Computed values

HSE06 hybrid DFT predicts that interstitial O in amorphous InGaZnO4 (cooling rate of 270 × 10¹² K/s) (at a site where it rests at charge 0 as a peroxide ion, with O bonded to Ga at 1.90 Å, Ga at 2.04 Å, and O bonded to In at 2.31 Å, Zn at 2.31 Å, In at 2.63 Å) (remark: a learned potential made the glass; not checked against measurements, and a related check on crystals missed; a single hole may be bound too weakly; one site in one model) has an effective correlation energy U of -1.17 eV. HSE06 hybrid DFT gives interstitial O in amorphous In-Ga-Zn oxide (In:Ga:Zn = 3:2:1) (at a site where it rests at charge 0 as a peroxide ion, with O bonded to In at 2.14 Å, In at 2.14 Å, and O bonded to Zn at 1.96 Å, In at 2.24 Å, Zn at 2.30 Å) (remark: a learned potential made the glass; not checked against measurements, and a related check on crystals missed; a single hole may be bound too weakly; one site in one model) an effective correlation energy U of -0.14 eV. r2SCAN meta-GGA gives a +2 charged peroxide defect (self-trapped holes) in amorphous indium gallium zinc oxide (In:Ga:Zn = 4:1:1) (on atoms within a few Å of an O site at the top of the valence band, originally bonded to Zn at 2.01 Å, Zn at 2.02 Å, In at 2.13 Å, In at 2.27 Å) (remark: a learned potential made the glass; not checked against measurements, and a related check on crystals missed; a single hole may be bound too weakly; one site in one model; the holes would rather be in the valence band) an effective correlation energy U of -0.43 eV. HISS predicts that an O vacancy near the interface of SiO2 on 4H-SiC(11-20) (1.7 Å into the amorphous SiO2 from interface 2, at a site bonded to 2 Si) (remark: one site in one model; the carrier is trapped on other atoms nearby; the defect moves or rebonds away from this site; the same calculation in HSE06 missed its lab check) has an effective correlation energy U (charge -1) of 0.39 eV. r2SCAN meta-GGA predicts that N on O's site in amorphous In-Ga-Zn oxide (In:Ga:Zn = 3:1:1) (at an O site originally bonded to Ga at 1.87 Å, In at 2.18 Å, In at 2.25 Å, In at 2.30 Å) (remark: a learned potential made the glass; not checked against measurements, and a related check on crystals missed; a single hole may be bound too weakly; one site in one model) has an effective correlation energy U of 0.25 eV. DD-PBE0 predicts that one N atom replacing one O atom in amorphous In-Ga-Zn oxide (In:Ga:Zn atomic ratio 2:1:2) (oxygen site, original nearest neighbors: Ga 1.80 Å, Zn 1.96 Å, In 2.10 Å) (remark: a learned potential made the glass; not checked against measurements, and a related check on crystals missed; a single hole may be bound too weakly; one site in one model) has an effective correlation energy U of 0.72 eV. HSE06 (relaxed in HSE06) predicts that self-localized holes in the peroxide configuration (q = +2) in an amorphous In-Ga-O network with 2 In to every 1 Ga (on atoms at most a few Å from an O site at the VB maximum, starting bond distances to Ga/In/In = 1.88/2.09/2.55 Å) (remark: a learned potential made the glass; not checked against measurements, and a related check on crystals missed; one site in one model) has an effective correlation energy U of -0.77 eV. HSE06 (relaxed in HSE06) gives N on O's site in amorphous In-Ga-Zn oxide (In:Ga:Zn = 3:1:2) (at an O site originally bonded to Ga at 1.88 Å, Zn at 2.01 Å, In at 2.10 Å, In at 2.16 Å) (remark: a learned potential made the glass; not checked against measurements, and a related check on crystals missed; one site in one model; may include the glass's own relaxation) an effective correlation energy U of -1.40 eV.